DFT results

[r2SCAN meta-GGA] Fe3Co7 in C2/m: average volume per atom = 11 Å³/atom
[r2SCAN meta-GGA] CaRh6Si3As in P-6m2: average volume per atom = 15 Å³/atom
[r2SCAN meta-GGA] LiCuGe in P4/nmm: average volume per atom = 16 Å³/atom
[r²SCAN+rVV10] La4AsTe7 in P-4m2: average volume per atom = 31 Å³/atom